DFT results

* La2NiGa10 in I4/mmm, +1% biaxial strain in the (100) plane: PBEsol+DMFT largest screened d-shell local moment in the paramagnetic phase 0.044 μ_B, maximum instantaneous local moment of a d shell 0.985 μ_B, effective mass enhancement 1.042
* Hf2FeNi9 in P4/mmm: PBEsol+DMFT largest screened d-shell local moment in the paramagnetic phase 2.732 μ_B, maximum instantaneous local moment of a d shell 2.892 μ_B
* Sn2MoSe2Te4 in P3m1: PBEsol+DMFT largest screened d-shell local moment in the paramagnetic phase 0.000 μ_B, maximum instantaneous local moment of a d shell 1.761 μ_B, effective mass enhancement 1.002
* Pt2FeSi in Fmmm: PBEsol+DMFT largest screened d-shell local moment in the paramagnetic phase 2.000 μ_B, maximum instantaneous local moment of a d shell 2.436 μ_B
* HfTiSb in P-62m: PBEsol+DMFT largest screened d-shell local moment in the paramagnetic phase 0.290 μ_B, maximum instantaneous local moment of a d shell 1.688 μ_B, effective mass enhancement 1.208
* MgVF6 in I4/mmm: PBEsol+DMFT largest screened d-shell local moment in the paramagnetic phase 0.979 μ_B, maximum instantaneous local moment of a d shell 1.380 μ_B
* FeRhCu in P4/nmm: PBEsol+DMFT largest screened d-shell local moment in the paramagnetic phase 2.099 μ_B, maximum instantaneous local moment of a d shell 2.534 μ_B
* Ti5Pt4Au in P4/mmm: PBEsol+DMFT largest screened d-shell local moment in the paramagnetic phase 0.332 μ_B, maximum instantaneous local moment of a d shell 1.666 μ_B, effective mass enhancement 1.294
* dinickel trioxide (Ni2O3) in Cmcm: PBEsol+DMFT largest screened d-shell local moment in the paramagnetic phase 1.852 μ_B, maximum instantaneous local moment of a d shell 1.910 μ_B
* Pd5Sn in C2/m: PBEsol+DMFT largest screened d-shell local moment in the paramagnetic phase 0.026 μ_B, maximum instantaneous local moment of a d shell 0.670 μ_B, effective mass enhancement 1.063
* MoCrPt6 in P4/mmm, +3% biaxial strain in the (100) plane: PBEsol+DMFT largest screened d-shell local moment in the paramagnetic phase 4.023 μ_B, maximum instantaneous local moment of a d shell 4.160 μ_B
* LiZrCoSi in F-43m, on the lattice of LiZrIrSi: PBEsol+DMFT largest screened d-shell local moment in the paramagnetic phase 0.039 μ_B, maximum instantaneous local moment of a d shell 1.411 μ_B
* ScNi2Al5 in Immm: PBEsol+DMFT largest screened d-shell local moment in the paramagnetic phase 0.026 μ_B, maximum instantaneous local moment of a d shell 0.929 μ_B, effective mass enhancement 1.046
* NiGaSe2 in P-4m2, at 6 GPa: PBEsol+DMFT largest screened d-shell local moment in the paramagnetic phase 0.631 μ_B, maximum instantaneous local moment of a d shell 1.025 μ_B, effective mass enhancement 3.649
* Rh2CoPtAl4 in R-3m, +2% biaxial strain in the (0001) plane, other dimensions held: PBEsol+DMFT largest screened d-shell local moment in the paramagnetic phase 0.662 μ_B, maximum instantaneous local moment of a d shell 1.439 μ_B, effective mass enhancement 1.729
* V2Mn2FeAl in Cmcm, on the lattice of Nb2Mn2FeAl: PBEsol+DMFT largest screened d-shell local moment in the paramagnetic phase 1.249 μ_B, maximum instantaneous local moment of a d shell 2.371 μ_B, effective mass enhancement 2.480
* VMnIrRh in Pmmm: PBEsol+DMFT largest screened d-shell local moment in the paramagnetic phase 1.922 μ_B, maximum instantaneous local moment of a d shell 2.688 μ_B, effective mass enhancement 3.250
* TiPd6Ge6 in P6/mmm: PBEsol+DMFT largest screened d-shell local moment in the paramagnetic phase 0.762 μ_B, maximum instantaneous local moment of a d shell 1.750 μ_B, effective mass enhancement 1.386
* VSn2O6 in P42/mnm, on the lattice of MoSn2O6: PBEsol+DMFT largest screened d-shell local moment in the paramagnetic phase 1.010 μ_B, maximum instantaneous local moment of a d shell 1.534 μ_B
* Ti3TaTl2C2 in P3m1, at 1.5 GPa: PBEsol+DMFT largest screened d-shell local moment in the paramagnetic phase 0.105 μ_B, maximum instantaneous local moment of a d shell 1.565 μ_B, effective mass enhancement 1.086
* CoPtNiSi3 in Pmm2: PBEsol+DMFT largest screened d-shell local moment in the paramagnetic phase 0.104 μ_B, maximum instantaneous local moment of a d shell 1.321 μ_B, effective mass enhancement 1.133
* Zr5FeZn4 in P4/mmm: PBEsol+DMFT largest screened d-shell local moment in the paramagnetic phase 0.610 μ_B, maximum instantaneous local moment of a d shell 1.798 μ_B, effective mass enhancement 1.356
* HfFe2Pd9 in P4/mmm, +1% biaxial strain in the (110) plane: PBEsol+DMFT largest screened d-shell local moment in the paramagnetic phase 3.026 μ_B, maximum instantaneous local moment of a d shell 3.131 μ_B
* LaCoC2 in P41: PBEsol+DMFT largest screened d-shell local moment in the paramagnetic phase 0.109 μ_B, maximum instantaneous local moment of a d shell 1.428 μ_B, effective mass enhancement 1.242